Calculated properties

MACE-MPA-0 (machine-learned potential) gives the (010) face of MgBaSi (Pnma, No. 62) (11.9 Å thick film) a specific surface energy of 0.7 J/m2.
EAM (force field) gives the (110) face of W2TaTi (F-43m, No. 216) (4.5 Å thick film) a specific surface energy of 2.1 J/m2.
PET-MAD-S 1.6 (machine-learned potential) predicts that the (110) surface of Ga2PBi (I-42d) (6.2 Å film) has a specific surface energy of 0.6 J/m2.
HSE12s+SOC gives the (11-20) face of ZnPtSr (P-6m2, No. 187) (10.8 Å thick film) (remark: doubtful: it includes the strain energy of another functional's geometry) a specific surface energy of 0.8 J/m2.
optPBE-vdW gives the (010) face of Sn2CuAs3 (Cc, No. 9) (12.4 Å thick film) (remark: doubtful: it includes the strain energy of another functional's geometry) a specific surface energy of 0.7 J/m2.
HSE12 gives the (010) face of ordered Mg0.5Cd0.5S0.5Se0.5 (Pm, No. 6) (18.7 Å thick film) (remark: doubtful: it includes the strain energy of another functional's geometry) a specific surface energy of 0.5 J/m2.
MACE-MPA-0 (machine-learned potential) gives the (101) face of FeMn2B2 (P4/mbm, No. 127) (7.7 Å thick film) a specific surface energy of 3.2 J/m2.
r2SCAN gives the (110) face of RaTe (Fm-3m, No. 225) (12.6 Å thick film) a specific surface energy of 0.5 J/m2.
WC gives the (110) surface of LiZrPtGa (F-43m) (4.4 Å film) (remark: doubtful: it includes the strain energy of another functional's geometry) a specific surface energy of 1.7 J/m2.
BEEF-vdW gives the (100) face of Ta5Ti2 (I4/mmm, No. 139) (8.2 Å thick film) (remark: doubtful: it includes the strain energy of another functional's geometry) a specific surface energy of 2.3 J/m2.
r2SCAN gives the (100) face of Al3V5 (I4/mmm, No. 139) (3.7 Å thick film) a specific surface energy of 2.2 J/m2.
PBEsol+SOC gives the (11-20) face of Eu2H3Br (P-3m1, No. 164) (4.0 Å thick film) a specific surface energy of 0.6 J/m2.